- gamma-InSe (R3m), interstitial Pt: r²SCAN+rVV10 Bader charge of the Pt atom (defect charge +1) -0.72 e, Bader charge of the Pt atom (defect charge 0) -1.08 e
- InAlP2 (P-4m2), Pt on Al's site: r2SCAN (remark: this charge state isn't settled) Bader charge of the Pt atom (defect charge +1) -0.22 e, Bader charge of the Pt atom (defect charge -1) -0.29 e